Rh-Zn-Co-Bi compound Rh2ZnCoBi8 [I4/mmm]; PET-OMat-S (machine-learned potential); minimum optical phonon frequency ω_min at the Γ point (imaginary modes negative): 30.88 cm-1
cesium lithium selenide (CsLiSe) [Cmcm]; PET-MAD-S 1.6+D3(BJ) (machine-learned potential); minimum optical phonon frequency ω_min at the Γ point (imaginary modes negative): -63.96 cm-1
Na2FeC5N6H4O3 [Pnnm], -1% biaxial strain in the (001) plane; DFT (PBEsol); minimum optical phonon frequency ω_min at the Γ point (imaginary modes negative): -34.26 cm-1; orientationally averaged electronic relative permittivity εr,∞: 2.562; polarization-averaged long-wavelength refractive index: 1.601; vs lab value: unstrained Na2FeC5N6H4O3 (orthorhombic, Pnnm): refractive index 1.575 (at 589 nm, middle principal value)
Sr2Cr3O5 [Cmmm]; PET-OMat-S (machine-learned potential); minimum optical phonon frequency ω_min at the Γ point (imaginary modes negative): 59.48 cm-1
Mn-Pt-Ni compound MnPtNi2 [P4/mmm]; PET-OMat-S (machine-learned potential); minimum optical phonon frequency ω_min at the Γ point (imaginary modes negative): 154.6 cm-1
cobalt silver antimonide (Co2AgSb4) [R-3m]; DFT (PBEsol); minimum optical phonon frequency ω_min at the Γ point (imaginary modes negative): 70.99 cm-1
Mg-Co-In compound MgCo2In [P4/mmm]; DFT (PBEsol); minimum optical phonon frequency ω_min at the Γ point (imaginary modes negative): 89.69 cm-1
Mo7Al [Fm-3m]; EAM (force field); minimum optical phonon frequency ω_min at the Γ point (imaginary modes negative): 89.71 cm-1
Ta-Pt-Al compound Ta2PtAl3 [R-3m]; hybrid DFT (HSE06); minimum optical phonon frequency ω_min at the Γ point (imaginary modes negative): 91.98 cm-1
zirconium tin nitride (Zr3SnN) [Cmcm]; hybrid DFT (HSE06); minimum optical phonon frequency ω_min at the Γ point (imaginary modes negative): 101.0 cm-1
Sn3GeSe4 [P2/c]; MACE-MPA-0 (machine-learned potential); minimum optical phonon frequency ω_min at the Γ point (imaginary modes negative): -49.02 cm-1
Ti3Ir [Fm-3m]; DFT (PBEsol) (remark: not the ground state); minimum optical phonon frequency ω_min at the Γ point (imaginary modes negative): 176.5 cm-1
Cd3Hg2STe4 [R3m]; DFT (PBEsol); minimum optical phonon frequency ω_min at the Γ point (imaginary modes negative): 16.39 cm-1
calcium zirconium titanium oxide (Ca3ZrTi2O9) [P-3m1]; DFT (PBEsol); minimum optical phonon frequency ω_min at the Γ point (imaginary modes negative): -191.7 cm-1; orientationally averaged electronic relative permittivity εr,∞: 5.513; polarization-averaged long-wavelength refractive index: 2.348; double refraction (ne − no): -0.020
lanthanum ruthenium silicide (La3Ru2Si3) [C2/m]; PET-OMat-S (machine-learned potential); minimum optical phonon frequency ω_min at the Γ point (imaginary modes negative): -78.25 cm-1
C14H9I [Pnma], at 1.5 GPa; rVV10; minimum optical phonon frequency ω_min at the Γ point (imaginary modes negative): 21.99 cm-1
cubic Laves phase Al2U, +0.8% uniaxial strain along [001]; PET-OMat-S (machine-learned potential); minimum optical phonon frequency ω_min at the Γ point (imaginary modes negative): 52.98 cm-1
C34H26 [P-1], at 1 GPa; r²SCAN+D3(BJ); minimum optical phonon frequency ω_min at the Γ point (imaginary modes negative): 67.01 cm-1
molybdenum cobalt nickel silicide (Mo3CoNi2Si3) [P3m1]; MACE-MPA-0 (machine-learned potential); minimum optical phonon frequency ω_min at the Γ point (imaginary modes negative): 55.49 cm-1
lead zinc selenide (Pb3ZnSe4) [R-3m]; PET-OMAD-S (machine-learned potential); minimum optical phonon frequency ω_min at the Γ point (imaginary modes negative): 33.02 cm-1
Sc-Ta-Cd compound Sc4TaCd5 [P4/mmm]; DFT (PBEsol); minimum optical phonon frequency ω_min at the Γ point (imaginary modes negative): 54.89 cm-1
niobium manganese chromium boride (Nb4MnCrB4) [P4/m]; DFT (PBEsol); minimum optical phonon frequency ω_min at the Γ point (imaginary modes negative): 151.5 cm-1
tantalum niobium cobalt silicide (TaNb3Co2Si4) [Cm]; PET-OMat-S (machine-learned potential); minimum optical phonon frequency ω_min at the Γ point (imaginary modes negative): 108.7 cm-1
Y-Ru-In compound Y3Ru2In [P4/mmm]; PET-MAD-S 1.6 (machine-learned potential); minimum optical phonon frequency ω_min at the Γ point (imaginary modes negative): 65.57 cm-1